Calculated properties

## Pd8MnV2 (C2/m)
HSE06 results
remark: doubtful: it includes the strain energy of another functional's geometry
formation energy: -0.47 eV per atom